Computed values

Calculations on a Ga atom (with a share of the trapped electrons; neighbours O at 1.90 and 1.95 Å; H at 1.68 Å; nearest metal Ga at 2.47 Å; 1.2 Å from the defect) at an O vacancy with one H 2.4 Å away (charge -1; as H on metal; the missing O was bonded to 4 Ga; the metals nearest to the vacant site are Ga at 1.2 Å, Ga at 1.5 Å, Ga at 3.2 Å, Ga at 3.4 Å and Ga at 3.4 Å) in amorphous Ga2O3 with LAK on r2SCAN geometries (remark: such values missed their lab check; a learned potential made the glass; metals trap two of the electrons) yield a nuclear quadrupole coupling constant C_Q of ⁷¹Ga of -26.7 MHz and an EFG asymmetry parameter η of 0.77.
Calculations on Ti-site Pt in amorphous TiB2 (averaged over sites) with PBEsol on r2SCAN geometries (remark: not checked against measurements; a learned potential made the glass) yield an E_f of the substitutional defect relative to bulk Pt and bulk Ti of 1.57 eV.
With r2SCAN meta-GGA, we obtain for Ag interstitial in amorphous SiOCN with an H content of 11% (mean over the most stable site of each cell) (remark: not checked against measurements; the glass is a bond-switching model) a transition level ε(1+/1-) measured from the VBM of 2.48 eV.
With harmonic transition-state theory on rev-vdW-DF2, we obtain for CHNH2* → NH2* + CH* on the Sc/Si-terminated ScSi(010) surface (lattice parameters c < a < b) (remark: this method missed its lab check on barriers) a log10 of the rate constant of the forward reaction in s⁻¹ at 200 °C of 7.9, a log10 of the rate constant of the forward reaction in s⁻¹ at 300 °C of 8.9, a log10 of the rate constant of the forward reaction in s⁻¹ at 400 °C of 9.6 and a log10 kb (s⁻¹ per site, unit coverages) at 300 °C of -4.8.